DFT results

Q: What does HSE06 on r²SCAN geometries give for an O atom (bonded to 2 Ga and 1 Zn; 3.31 Å from the defect) at an O vacancy holding two H (charge +2; as one H on metal and a hydroxyl; the missing O was bonded to 1 Ga and 3 Zn; nearest metals Ga at 1.7 Å, Zn at 2.1 Å, Zn at 2.2 Å, Zn at 2.7 Å and Ga at 3.0 Å) in amorphous 1:3:2 indium-gallium-zinc oxide (remark: such values missed their lab check; a learned potential made the glass; includes a lasting rearrangement of the glass)?
A: The quadrupole coupling C_Q of ¹⁷O is 6.27 MHz.

Task: estimate the r²SCAN+rVV10 result for one Kr atom on free-standing graphene with a six-atom hole (one ring) (at the transition state for passing through) (remark: within the noise).
Answer: imaginary wavenumber along the path with the sheet held still 27 cm-1